InTe (indium monotelluride) (R3m), 2D form, 1 layer by PBE+D3(BJ) -> mean nearest-neighbor separation 2.825 Å, z$_{max}$ − z$_{min}$ of the atomic positions 5.606 Å, lattice parameter a 4.312 Å
YAl2Ge2 (P-3m1), Bi substituting for Ge, 1 in 12 by GGA-PBEsol -> mean density of states in a window of roughly ±0.4 eV centred on E$_F$ 0.328 states/eV per atom
ScInN2 (R-3m), (11-20) surface, 9.8 Å film by PET-OMat-S (machine-learned potential) -> surface formation energy 1.86 J/m^2
GeSb2Te4 (R3m), sheet, 2 layers by r2SCAN+rVV10 (remark: doubtful: the gap is so narrow that the bands may be crossed or inverted) -> theoretical smallest valence-to-conduction band gap at the same k-point 0.095 eV
CuSrSb (P6$_3$/mmc), (11$\bar{2}$0) facet, 4.5 Å film by r²SCAN -> theoretical smallest valence-to-conduction band gap at the same k-point 1.386 eV
ordered Ge$_{0.75}$Si$_{0.25}$ (R3m), neutral interstitial Si ($\mathrm{Si_{i}}$), 28-atom cell, Ge-rich by AM05 (remark: doubtful: it includes the strain energy of another functional's geometry) -> energy of formation 3.25 eV
Bi$_2$Sb$_2$S$_3$Te$_3$, 2D form by HSEsol -> theoretical maximum bandgap in the neighbourhood of the Fermi energy 1.072 eV, theoretical HOMO-LUMO gap 1.072 eV
3R-molybdenum disulphide (R3m), 2D form, 5 layers by DFT-LDA -> cleavage energy 0.38 J/m^2
WGeSi (I4mm) by rev-vdW-DF2 -> lowest ω$_{opt}$(Γ) (< 0 if imaginary) 172.7 cm^-1
Cr$_3$Si (trichromium silicide) (Fm$\bar{3}$m) by SCAN (remark: doubtful) -> mean density of states in a window of roughly ±0.4 eV centred on E$_F$ 0.444 states/eV per atom, spin polarization near E$_F$ -89.63 %, largest local magnetic moment (spin contribution) 1.776 μ_B
InCdScO$_4$ (R3m), (11$\bar{2}$0) facet, 8.5 Å film by r2SCAN+D3(BJ) -> surface formation energy 1.30 J/m^2
Bi5SbSe9, sheet by PET-MAD-S 1.6 (machine-learned potential) (remark: doubtful: the cell and its end members may not have kept one structure) -> mixing energy relative to isostructural Bi$_2$Se$_3$ and Sb$_2$Se$_3$ sheets -1.205 meV/atom